Calculated properties

Formula; Space group; Theory; Δn; Index of refraction
LiMgAs; F-43m; r2SCAN, of the electrons alone, at long wavelengths; 0.000; 2.607
LiCaAs; P63/mmc; r2SCAN, of the electrons alone, at long wavelengths; 0.294; 2.843
BaS2O3; Pnma; HSE06, of the electrons alone, at long wavelengths; 0.043; 1.771
KBiP2Se6; P21; r2SCAN, of the electrons alone, at long wavelengths; 0.252; 2.724